First-principles data

monoclinic hafnium dioxide, Hf-site Pd, charge +1, spin 1/2, about C1 symmetry, nucleus: Hf with 7 O at 2.03 to 2.33 Å, 2.33 Å from the atom with the most spin by HSE06 (remark: hardly checked against measurements for such a metal; the isotropic part lacks core polarization) => A_iso(¹⁷⁷Hf) -12.5 MHz, dipolar ¹⁷⁷Hf hyperfine coupling constant T (A∥ = a_iso + 2T) -0.60 MHz